formula & symmetry & method & electronic permittivity & lowest optical vibration at Γ [cm⁻¹] & highest vibration at Γ, with the longitudinal shift [cm⁻¹] \\
\hline
rhombohedral SnHg3O2F6 & R-3m, No. 166 & B3LYP & 3.15 & 35 & 591 \\